{"compound": "CaCoS2O8", "space_group": "C2/m, #12", "system": "ferromagnetic alignment", "method": "DFT (PBEsol)", "length of lattice vector a [angstrom]": 7.978, "cell parameter along the b axis [angstrom]": 5.236, "length of lattice vector c [angstrom]": 7.020, "theoretical density [g/cc]": 3.302, "mean NN distance [angstrom]": 1.595}